Computed values

- ordered Zr$_{0.2}$Ti$_{0.8}$N [Immm, no. 71], external pressure of 3 GPa: PBEsol mean density of states in a window of roughly ±0.2 eV centred on E$_{F}$ 0.387 states/eV per atom
- Sn$_{3}$In [Fm$\bar{3}$m, no. 225], +1.6% uniaxial strain parallel to [111]: LDA mean density of states in a window of roughly ±0.2 eV centred on E$_{F}$ 0.568 states/eV per atom
- IrMnTi$_{2}$ [P4/mmm, no. 123], using the Ti$_{2}$MnCo cell parameters: r2SCAN mean density of states in a window of roughly ±0.2 eV centred on E$_{F}$ 0.172 states/eV per atom
- Sn$_{2}$Zr$_{3}$Ca$_{3}$C$_{2}$ [P$\bar{4}$m2, no. 115], +0.5% biaxial strain parallel to (100): SCAN mean density of states in a window of roughly ±0.2 eV centred on E$_{F}$ 0.492 states/eV per atom
- TiNbO4 [I-4m2]: r2SCAN mean density of states in a window of roughly ±0.2 eV centred on E$_{F}$ 0.435 states/eV per atom, spin polarization near the Fermi level 79.76 %, largest local magnetic moment (spin contribution) 0.513 μ_B
- TiTaRu2 [P4/mmm], +2% biaxial strain in the (110) plane, other dimensions held: AM05 mean density of states in a window of roughly ±0.2 eV centred on E$_{F}$ 0.821 states/eV per atom, ⟨v$_{F}$⟩ 3.401 10⁵ m/s, strain energy per atom 19.21 meV atom⁻¹, average in-plane stress (tensile positive) 10.15 GPa
- Al$_{2}$Hf$_{4}$CN [P$\bar{3}$m1, no. 164]: PBE mean density of states in a window of roughly ±0.2 eV centred on E$_{F}$ 0.332 states/eV per atom
- Mn$_{3}$CaTe$_{4}$ [P$\bar{3}$m1, no. 164]: LDA (remark: not the ground state) mean density of states in a window of roughly ±0.2 eV centred on E$_{F}$ 0.740 states/eV per atom, spin polarization near the Fermi level 8.15 %, largest local magnetic moment (spin contribution) 3.892 μ_B
- HfZr3Si4 [Pm], +1.2% shear strain between [100] and [010]: optB88-vdW mean density of states in a window of roughly ±0.2 eV centred on E$_{F}$ 0.256 states/eV per atom
- Al$_{2}$Ir [Fm$\bar{3}$m, no. 225]: PBEsol mean density of states in a window of roughly ±0.2 eV centred on E$_{F}$ 0.419 states/eV per atom, ⟨v$_{F}$⟩ 8.474 10⁵ m/s
- Co$_{3}$Fe$_{4}$ [R$\bar{3}$m, no. 166], external pressure of 2.5 GPa: PBE mean density of states in a window of roughly ±0.2 eV centred on E$_{F}$ 1.141 states/eV per atom, spin polarization near the Fermi level -55.03 %, largest local magnetic moment (spin contribution) 2.551 μ_B
- VZrN$_{2}$ [P4/mmm, no. 123], +2.25% uniaxial strain parallel to [110]: PBE mean density of states in a window of roughly ±0.2 eV centred on E$_{F}$ 0.728 states/eV per atom, ⟨v$_{F}$⟩ 3.900 10⁵ m/s, spin polarization near the Fermi level 43.49 %, largest local magnetic moment (spin contribution) 1.075 μ_B
- murashkoite (FeP): PBEsol (remark: not the ground state) mean density of states in a window of roughly ±0.2 eV centred on E$_{F}$ 0.454 states/eV per atom, spin polarization near the Fermi level -41.10 %, largest local magnetic moment (spin contribution) 0.376 μ_B [experiment: ordered moment 0.41 μB (MnP type, for Fe, double helix)]
- Pt$_{2}$SrAs$_{2}$ [P4/nmm, no. 129]: PBEsol mean density of states in a window of roughly ±0.2 eV centred on E$_{F}$ 0.618 states/eV per atom
- K2PdH4 [I4/mmm]: PBE mean density of states in a window of roughly ±0.2 eV centred on E$_{F}$ 0.181 states/eV per atom
- CoPdSi$_{4}$ [P4/mmm, no. 123]: BLYP mean density of states in a window of roughly ±0.2 eV centred on E$_{F}$ 0.211 states/eV per atom
- CuAl$_{2}$ [P$\bar{3}$m1, no. 164]: PBEsol mean density of states in a window of roughly ±0.2 eV centred on E$_{F}$ 0.245 states/eV per atom, ⟨v$_{F}$⟩ 10.07 10⁵ m/s
- Ti$_{2}$SSe$_{2}$Te [P3m1, no. 156], -3% biaxial strain parallel to (0001): optB88-vdW mean density of states in a window of roughly ±0.2 eV centred on E$_{F}$ 0.658 states/eV per atom
- Ni$_{2}$OSI$_{2}$ [Pmm2, no. 25]: LDA+U mean density of states in a window of roughly ±0.2 eV centred on E$_{F}$ 0.561 states/eV per atom
- NbMoPt6 [P-6m2]: PBEsol mean density of states in a window of roughly ±0.2 eV centred on E$_{F}$ 0.586 states/eV per atom
- cubic Ti$_{3}$Sb, under uniaxial strain of -2.4% in the [001] direction, other dimensions fixed: PBE mean density of states in a window of roughly ±0.2 eV centred on E$_{F}$ 1.657 states/eV per atom, strain energy per atom 7.090 meV atom⁻¹, uniaxial stress (tension positive) -5.186 GPa
- Al$_{2}$AuPd$_{4}$Li [R$\bar{3}$m, no. 166]: PBE mean density of states in a window of roughly ±0.2 eV centred on E$_{F}$ 0.375 states/eV per atom
- Pd$_{3}$Co$_{5}$ [P$\bar{6}$m2, no. 187]: PW91 mean density of states in a window of roughly ±0.2 eV centred on E$_{F}$ 1.055 states/eV per atom, spin polarization near the Fermi level -58.60 %, largest local magnetic moment (spin contribution) 1.849 μ_B
- SiTe$_{2}$, sheet: PBE mean density of states in a window of roughly ±0.2 eV centred on E$_{F}$ 0.440 states/eV per atom
- NbWO5 [I4mm]: PBE mean density of states in a window of roughly ±0.2 eV centred on E$_{F}$ 0.272 states/eV per atom
- AgHoS$_{2}$ [I4$_{1}$/amd, no. 141]: r2SCAN (remark: doubtful) mean density of states in a window of roughly ±0.2 eV centred on E$_{F}$ 0.294 states/eV per atom, spin polarization near the Fermi level -71.96 %
- Al$_{2}$Zr$_{5}$C$_{3}$ [R$\bar{3}$m, no. 166]: AM05 mean density of states in a window of roughly ±0.2 eV centred on E$_{F}$ 0.308 states/eV per atom
- Pb$_{2}$SrBaO$_{6}$ [P4/mmm, no. 123]: LDA (remark: doubtful) mean density of states in a window of roughly ±0.2 eV centred on E$_{F}$ 0.081 states/eV per atom
- Cu$_{2}$NiIr [P4mm, no. 99]: RPBE mean density of states in a window of roughly ±0.2 eV centred on E$_{F}$ 1.049 states/eV per atom, ⟨v$_{F}$⟩ 2.757 10⁵ m/s
- ordered CoGe$_{0.5}$Si$_{0.5}$ [P4/mmm, no. 123], using the Ru$_{2}$GeSi cell parameters: PBEsol mean density of states in a window of roughly ±0.2 eV centred on E$_{F}$ 0.693 states/eV per atom, ⟨v$_{F}$⟩ 3.011 10⁵ m/s, spin polarization near the Fermi level -45.95 %, largest local magnetic moment (spin contribution) 0.732 μ_B, Drude ħω_p (rms average over x, y and z) 4.843 eV, intraband plasma frequency ω$_{p}$ (E ∥ ab) 5.189 eV
- NbRuBa$_{2}$O$_{6}$ [P4/mmm, no. 123]: PBEsol mean density of states in a window of roughly ±0.2 eV centred on E$_{F}$ 0.315 states/eV per atom, spin polarization near the Fermi level -18.45 %, largest local magnetic moment (spin contribution) 0.591 μ_B
- Ti4MoN5 [R-3m], +3% uniaxial strain along [0001]: PBEsol mean density of states in a window of roughly ±0.2 eV centred on E$_{F}$ 0.436 states/eV per atom, strain energy per atom 9.408 meV atom⁻¹, uniaxial stress (tension positive) 11.14 GPa